{"compound": "triclinic cupric tungstate", "method": "vdW-DF-cx", "remark": "in its own antiferromagnetic order", "total magnetic moment per atom [μ_B/atom]": 0.00}
{"compound": "CsCeCdSe₃", "space_group": "Cmcm", "method": "optB88-vdW", "remark": "in its own antiferromagnetic order", "total magnetic moment per atom [μ_B/atom]": 0.00}